Computed values

HfIr [F-43m, cubic] was studied in PBE, where its density equals 11.64 g/cm³, its cohesive energy equals 6.64 eV/atom and its states at Fermi level equals 1.20 per eV per atom.